First-principles data

optPBE-vdW predicts that the (110) surface of NbPd3Zn2 (P4/mmm) (4.0 Å film) has a density of electronic states g(E) within roughly 0.2 eV on either side of the Fermi level of 0.798 states/eV per atom.
DFT (PBEsol) gives the (101) HgTi surface (P4/mmm, No. 123) (t_film = 14.4 Å) (remark: doubtful) a vacuum work function of 4.51 eV.
r2SCAN meta-GGA predicts that a S atom occupying an O lattice site (S_{O}) (site 1 of 3) in Zr3Sr2O8 (C2/m, No. 12) (1/16 substitution) has a substitution energy E_sub of 2.81 eV.
DFT (PBEsol) predicts that a thin film exposing the (101) face of Mn3N2 (thickness ≈ 11 Å) (remark: not the ground state; doubtful) has a net magnetic moment μ of 0.67 Bohr magnetons per atom.
r2SCAN+D3(BJ)-ATM predicts that Ga2TiMg (P4/mmm, No. 123) has a density of electronic states g(E) within roughly 0.4 eV on either side of the Fermi level of 0.386 states/eV per atom.
DFT-LDA gives an As atom occupying a Ge lattice site (As_{Ge}) (site 1 of 3) in ordered Si0.5Ge0.5 (P-6m2, No. 187) (1/24 substitution) (remark: doubtful: it includes the strain energy of another functional's geometry) a substitution energy E_sub of 0.35 eV.
r2SCAN meta-GGA gives a neutral Y-on-Cu antisite defect (Y_{Cu}) in CuYMg11 (C2/m, No. 12) (supercell size: 52 atoms) an average outward movement of the atoms coordinating the defect site of 0.198 Å and a maximum host-atom displacement of 0.251 Å.
r2SCAN meta-GGA predicts that a neutral Ba monovacancy (V_{Ba}) in FeZrBa2O6 (I4/mmm, No. 139) (30-atom supercell, referenced to the pure elements) (remark: doubtful) has an energy of formation of 8.42 eV.
DFT (PBEsol) predicts that a neutral Sn monovacancy (V_{Sn}) in SnFe2Mn (R-3m, No. 166) (supercell size: 32 atoms) (remark: doubtful) has an average outward movement of the atoms coordinating the defect site of -0.505 Å and a maximum host-atom displacement of 0.947 Å.
DFT (PBEsol) gives Gd substituting for Y (14-fold site) in La2Y2O (P4/mmm) (1 in 12) an a-axis length of 5.232 Å, a lattice constant c of 4.644 Å, an average distance from the dopant site to its 2 nearest neighbors of 2.357 Å and a ΔV/V (per-atom volumes) of 0.031 %.
LAK gives WSr2O5 (C2, No. 5) (remark: doubtful) a harmonic mean of the directional hole effective masses of 3.118 m0.
DFT (PBEsol) gives the (010) surface of In2AlF6 (C2/m) (14.5 Å film) (remark: doubtful) a vacuum work function of 5.73 eV.